Ru₂Ir (Pnma, no. 62); r2SCAN; resistivity–mean free path product along the worst axis: 7.11 ×10⁻¹⁶ Ω m²
Mg₇Au₂Sn (I4/mmm, no. 139); r2SCAN; unscreened Drude plasma energy: 5.69 eV; minimum Drude plasma frequency over polarization directions: 5.37 eV; lowest plasmon frequency: 10.24 eV; Q_LSP (−ε′/ε″) at 633 nm: 0.09; solar absorptivity of the opaque material: 31 %; visible light transmission (VLT) through a 10 nm film: 14 %
Ba₆Au₅As (Immm, no. 71); r2SCAN; C_abs/V of a small sphere in water (400–700 nm): 27 μm²/μm³; C_abs/V of a small sphere in water (700–1350 nm): 11 μm²/μm³
LaAgTe₂ (P2/m, no. 10); r2SCAN+rVV10; C46: 2.8 GPa